First-principles data

β-ZrF4(100) with one added ZrF4 unit, ligand transfer F* + BCl3 → Cl* + BFCl2, which hands Cl to the added Zr atom (originally bonded to 6 F), 1.54 nm² cell by rev-vdW-DF2//r2SCAN+rVV10 (remark: r2SCAN+rVV10 missed its lab check on barriers) → energy barrier from the adsorbed state 0.06 eV, energy of the TS referenced to the separated reactants -0.18 eV, reverse barrier (from the adsorbed state) 0.27 eV
elementary step NH₃* → NH₂* + H* on the Rh(111) surface precovered by 2.5 Me-amd nm⁻², 1.57 nm² cell, Me-amd: N,N'-dimethylacetamidinate by harmonic transition-state theory on r2SCAN+rVV10//rev-vdW-DF2 (remark: the same calculation in rev-vdW-DF2 missed its lab check on clean surfaces' barriers; the slab's lower magnetic state isn't used) → log10 of the forward rate coefficient in s⁻¹ at 200 °C 2.1, log10 of the forward rate coefficient in s⁻¹ at 300 °C 4.1, log10 of the forward rate coefficient in s⁻¹ at 400 °C 5.6, log10 of the reverse reaction rate per site in s⁻¹ at unit coverages and 300 °C 2.4, log10 of the unblocked reaction probability per gas-surface encounter at 300 °C (no blocking by the layer) -4.1
monoclinic (P21/c) Hf0.5Zr0.5O2 with Ti on 12.5% of the cation sites, clamped to the polar phase's (111) plane at +2% biaxial strain, in its own lowest orientation, one quasi-random Hf14Zr14Ti4O64 cell by r2SCAN+rVV10 (remark: not checked against measurements) → calculated Eg (counting any defect levels) 3.5 eV
monoclinic HfO₂ (P2₁/c, #14), S–Sn defect pair (SO–SnHf), -2 charge state, on the oxygen site with 3 hafnium neighbors between 2.04 and 2.14 Å by r2SCAN → Bader charge of one O atom 2.3 Å from the defect center -1.30 e, Bader charge of one O atom 2.4 Å from the defect center -1.32 e, Bader charge of one O atom 2.5 Å from the defect center -1.33 e, Bader charge of one Hf atom 2.7 Å from the defect center 2.52 e, Bader charge of one O atom 2.7 Å from the defect center -1.29 e, Bader charge of one Hf atom 2.8 Å from the defect center 2.53 e
amorphous InGaZnO4, In atom (bonded to 5 O; to 6 O without the defect; 2.81 Å from the defect) at an O vacancy with one H 2.6 Å away (charge -1; as H on metal; the missing O was bonded to 1 In, 1 Ga and 1 Zn; the metals nearest to the vacant site are In at 1.5 Å, Ga at 1.6 Å, Ga at 2.6 Å, Ga at 3.5 Å and Ga at 3.6 Å) by HSE06 on r2SCAN geometries (remark: such values missed their lab check, which had only other elements; a learned potential made the glass; the structure isn't a minimum in HSE06; metals trap two of the electrons, and in HSE06 such forms are almost never as stable as charge +1) → QCC C_Q for In-115 327 MHz
Mn diffusion along the (11-24)[1-100] symmetric tilt grain boundary in hcp Ru by PBEsol (remark: the same calculation in r2SCAN missed its lab check) → solute segregation energy from the preferred site in bulk ruthenium (negative for binding) -0.10 eV
Ni(CH2CHCH2)Cp adsorbed on Al/Ni-terminated NiAl(110) precovered with 4.3 C2H5 per nm², 0.94 nm² surface supercell by RPBE//rev-vdW-DF2 (remark: the same calculation in rev-vdW-DF2 missed its lab check on clean surfaces) → formation energy relative to gaseous Ni(CH2CHCH2)Cp 1.08 eV, adsorption energy relative to that on the clean surface (positive = destabilized) 0.91 eV
polar orthorhombic (Pca21) Hf0.5Zr0.5O2 with Lu on 6.25% of the cation sites and compensating vacancies on 1.56% of the O sites, (001) film at 0% biaxial strain, one quasi-random Hf15Zr15Lu2O63 cell, uniform polarization reversal with oxygen crossing the cation planes, through Pbcm by r2SCAN+rVV10 (remark: this method missed its lab check; real films switch at far lower fields) → ideal coercive field from the steepest point of the switching energy profile, forward 17.7 MV/cm, Ec,int from the path's maximum slope, backward direction 16.3 MV/cm
ordered Mg₀.₂₅Zn₀.₇₅Se (P4̄3m, #215), substitutional Sb impurity at the Se site (SbSe), atomically ordered alloy by r2SCAN with HSE06 band edges (remark: such peaks were too low in GaN; this method missed its lab check on levels) → PL band maximum ħω_max for radiative capture of a VBM hole in charge state -1 0.96 eV
Pt_i in amorphous Si₂N₂O, for q = +3, averaged over cells with only the lowest-energy site of each counted by r2SCAN (remark: this method missed its lab check; a learned potential made the glass; charge or spin leaves the guest in some cells; the guest binds to a flaw of the glass in some cells) → minimum interatomic distance to Pt 2.02 Å
single W adatom on Mo(110) with Ga in a quarter of its top layer by PBEsol (remark: not checked against measurements; the added element's arrangement is assumed) → lowest hopping diffusion barrier 1.552 eV, activation energy for adatom exchange with a surface atom 1.014 eV
amorphous In-Zn-O with In:Zn = 1:2, O atom (bonded to 2 In and 1 Zn; 3.07 Å from the defect) at interstitial H (charge -1; as H on metal; nearest metals In at 1.9 Å, Zn at 2.0 Å, In at 2.2 Å, In at 3.2 Å and In at 3.2 Å) by HSE06 on r2SCAN geometries (remark: such values missed their lab check; a learned potential made the glass; usually not the lowest form at this charge; the sign means little, as η is near 1) → ¹⁷O NMR quadrupolar coupling parameter C_Q -4.31 MHz
gaseous MnBr(CO)2, name: bromodicarbonylmanganese by binary-encounter-Bethe (BEB) theory on G0W0 levels//ωB97X-D3(BJ) (remark: not checked against measurements) → total electron impact ionisation cross-section at 50 eV 13.1 Å², total electron impact ionisation cross-section at 70 eV 14.0 Å², total electron impact ionisation cross-section at 100 eV 14.0 Å², total electron impact ionisation cross-section at 200 eV 11.6 Å², total electron impact ionisation cross-section at 500 eV 7.20 Å², total electron impact ionisation cross-section at 1000 eV 4.47 Å²
Si–N scission by H₃PO₄(aq) at SiF₂-NH in cyclo-SiF₂NH(SiH₂NH) (Si3N4 cluster model), associative attack at 1 molar etchant, with 3 more water molecules included explicitly by PBE0-D3(BJ)/SMD//B3LYP-D4 (remark: this method missed its lab check; no saddle was found, so a constrained structure stands in for it) → G(TS1) − G(separated reactants) for Si–O formation at 25 °C 30.4 kJ mol⁻¹
diffusion of Bi along the Σ11 (113)[11̄0] symmetric tilt GB in fcc Ir by PBEsol (remark: the same calculation in r2SCAN missed its lab check) → Bi_Ir–V_Ir pair migration barrier along [11̄0] 2.79 eV, Bi_Ir–V_Ir pair migration barrier along [332̄] 3.69 eV
atomic hydrogen adsorbed on the Al-terminated (110) surface of Al₃Ti with 8.6 preadsorbed iodine atoms per nm², 1.4 nm² surface supercell by rev-vdW-DF2 (remark: this method missed its lab check on clean surfaces; the surface itself rearranges; the layer rearranges into a lower form than its reference; an adsorbed state may be short-lived; the search may have missed a lower arrangement of the layer; may include a further rebuilding of the surface) → formation energy referenced to gas-phase H₂ -0.26 eV, adsorption energy relative to that on the clean surface (positive = destabilized) -0.11 eV